| Crystal | Symmetry | Functional | Result |
|---|---|---|---|
| monoclinic Ag2CdSiTe3Se | Cm, monoclinic | r2SCAN+rVV10 | elastic constant (C44) 17.0 GPa; elastic constant (C55) 19.2 GPa; elastic constant (C66) 8.7 GPa; elastic constant (C15) 1.2 GPa; elastic constant (C25) 2.3 GPa; elastic constant (C35) 2.2 GPa |
| tetragonal LaNi2GaP | P4/nmm, tetragonal | r2SCAN | plasma frequency 4.32 eV; rms Fermi velocity 4.55 ×10⁵ m/s; resistivity times mean free path 12.7 ×10⁻¹⁶ Ω m²; lowest plasma frequency 3.65 eV; highest plasma frequency 4.62 eV; resistivity times mean free path along best axis 11.1 ×10⁻¹⁶ Ω m² |
| BeCN2 | Cm | r2SCAN+rVV10 shifted to the HSE06 gap | refractive index at 589 nm (perpendicular to the bc plane) 1.68; refractive index at 589 nm (along b) 2.20; refractive index at 589 nm (along c) 2.23 |
| triclinic CaSi2B2O8 | P-1, triclinic | r2SCAN | elastic constant (C44) 126 GPa; elastic constant (C55) 127 GPa; elastic constant (C66) 167 GPa; elastic constant (C14) -28.6 GPa; elastic constant (C15) -29.1 GPa; elastic constant (C16) 18.2 GPa |
| cubic Ba2ScCmO6 | Fm-3m, cubic | r2SCAN | sizes of spin moments (with spin-orbit coupling, Cm) 4.72 μB; net spin moment (with spin-orbit coupling) 4.84 μB per formula unit |
| hexagonal PmZn3P3 | P63/mmc, hexagonal | r2SCAN | electron mass (in the ab plane) 0.38 m_e; electron mass (along c) 0.81 m_e |
| orthorhombic ScMgRu | Cmcm, orthorhombic | r2SCAN | interband ε2 (3 eV) 15; interband ε2 (5 eV) 8.4 |
| trigonal Bi2InO6 | P321, trigonal | r2SCAN | permittivity at 633 nm (ε1) 3.6; permittivity at 633 nm (ε2) 4.9 |